Simulation summary

With r2SCAN+U+rVV10, we obtain for ScCrF5 [P-1, triclinic] a ρ of 3.23 g/cm3 and a formation energy with respect to competing phases of 34 meV/atom.
With r2SCAN, we obtain for InAl3O6 [P21/m] a calculated bandgap energy of 3.77 eV.
Calculations on LaAcTi2O6 [Imm2, orthorhombic] with r2SCAN (remark: the magnetic order is undecided) yield a maximum local moment m_max of 0.63 μB, a saturation magnetic polarisation Js of 0.18 T, a magnitude of the spin polarization at the Fermi level of 98 % and a lowest energy among non-FM spin configurations, referenced to FM of 4 meV per magnetic atom.
Calculations on Nd3Pt3Bi4 [R3m, rhombohedral] with r2SCAN (remark: 4f moments left out) yield a net spin moment of 0.00 μB per atom.
Calculations on Na2MnCl4 [Pbam, orthorhombic] with PBE yield a net spin moment of 0.00 μB per atom.
Calculations on KMnAlH7 [Cmme, orthorhombic] with PBE yield a mean atomic volume of 9.1 Å^3/atom.
Calculations on Na2FeRhO4 [R-3m, rhombohedral] with r2SCAN+U yield a mean atomic volume of 10.7 Å^3/atom.
Calculations on AuCrS2 [R-3m, rhombohedral] with r2SCAN+rVV10 yield a heat of formation of -0.74 eV/atom.
With r2SCAN, we obtain for Ni3O4(OH)2 [P-1, triclinic] a ρ of 4.72 g/cm3, a formation energy with respect to competing phases of 44 meV/atom and an atomization energy per atom of 4.23 eV/atom.
Calculations on NaH [P63/mmc] with PBE yield a ρ of 1.20 g/cm3, a formation energy with respect to competing phases of 25 meV/atom and an atomization energy per atom of 1.85 eV/atom. As measured, NaH (Fm-3m) has a cohesive energy of 1.99 eV per atom (atomization energy per formula unit). As measured, NaH (rock-salt, Fm-3m) has a density of 1.4 g/cm³.
With HSE06, we obtain for LuYO2I2 [Pmma, orthorhombic] a calculated minimum direct band gap of 4.48 eV.
Calculations on CaCo2Ge2 [I4/mmm, tetragonal] with PBE yield a heat of formation of -0.47 eV/atom.